Calculated properties

EAM (force field) gives TaPt5 (Cmmm) (at 2 GPa) a lowest zone-centre optic mode frequency (negative when imaginary) of 82.25 1/cm.
PET-OMAD-S (machine-learned potential) predicts that MgGa2Se4 (P-42m) has a lowest zone-centre optic mode frequency (negative when imaginary) of 73.20 1/cm, an orientation-averaged phonon thermal conductivity at 300 K of 7.811 W/mK, a lattice thermal conductivity κ⊥ (normal to c) at 300 K of 9.321 W/mK, a lattice thermal conductivity κL along c at 300 K of 4.793 W/mK and a κl,avg (300 K, no isotope scattering) of 8.056 W/mK.
HSE predicts that In3Al2P3As2 (Imm2) (-2% biaxial strain in the (001) plane) has a lowest zone-centre optic mode frequency (negative when imaginary) of 48.22 1/cm.
r2SCAN+D3(BJ) predicts that trigonal Hf₂PtS₄Se₂ (P3m1, trigonal) (remark: doubtful) has a lowest zone-centre optic mode frequency (negative when imaginary) of 20.35 1/cm.